First-principles data

* Ru2CuAl [P2/m]: LAK (remark: doubtful) mean Fermi velocity 3.043 10⁵ m/s
* La2Au6Si [P-3m1]: HISS calculated band gap 0.00 eV